Simulation summary

FeLa2KO6 (space group R-3, No. 148) by HSE -> lowest optical-branch frequency at the BZ center (negative for an imaginary mode) 128.3 cm^-1